According to r²SCAN, the (0001) surface of GdNiP (P63/mmc) (ending in half a plane of Gd over NiP, pattern: 1 of 2 that end so) has a local moment on the gadolinium atoms nearest the surface of 7.11 μ_B.

At the r²SCAN+U level, the (10-2) surface of Cs2Cr(SO4)2·6H2O (P21/c) (ending in H over O, half a plane of H, half a plane of H, H and O) shows a local moment on the chromium atoms nearest the surface of 3.11 μ_B.

At the r²SCAN level, the (111) surface of Cr$_3$Pt (Pm-3n) (a half layer of Pt termination above 3 Cr) shows a local moment on the chromium atoms nearest the surface of 3.50 μ_B.

According to r²SCAN, the (001) surface of Fe2Ni (Cmcm) (ending in Fe2Ni over Fe2Ni) has a local moment on the iron atoms nearest the surface of 3.13 μ_B and a local moment on the nickel atoms nearest the surface of 0.88 μ_B.

At the r²SCAN level, the (001) surface of infinite-layer LaNiO$_2$ (a half layer of NiO$_2$ termination above La) shows a local moment on the nickel atoms nearest the surface of 0.83 μ_B.

According to r²SCAN+U, the (011) surface of FeVO$_4$ (Cmcm) (3 O termination above O) has a local moment on the iron atoms nearest the surface of 3.79 μ_B.

According to r²SCAN+U, the (110) surface of Sr$_2$FeNbO$_6$ (Fm-3m) (a half layer of O termination above Sr$_2$FeNbO$_2$) has a local moment on the iron atoms nearest the surface of 3.69 μ_B.

According to r²SCAN, a (10-11)-oriented hexagonal CeCu2Zn3 surface (P6/mmm, #191) (outermost layer a half layer of Zn, subsurface Cu) has a local moment on the cerium atoms nearest the surface of 1.00 μ_B.

At the r²SCAN+U level, the (110) surface of CoF2 (Fm-3m) (ending in CoF2 over CoF2) shows a local moment on the cobalt atoms nearest the surface of 2.63 μ_B.

At the r²SCAN level, the (110) surface of Mn$_3$GeC (Pm-3m) (a half layer of Mn termination above MnGeC) shows a local moment on the manganese atoms nearest the surface of 3.34 μ_B.

According to r²SCAN, the (101) surface of FeGa$_5$ (I4/mcm) (a half layer of Ga termination above Ga) has a local moment on the iron atoms nearest the surface of 2.41 μ_B.

According to r²SCAN, the (010) surface of BiIn$_2$IrO$_8$ (Cmmm) (2 O termination above BiIn$_2$IrO$_4$) has a local moment on the iridium atoms nearest the surface of 0.78 μ_B.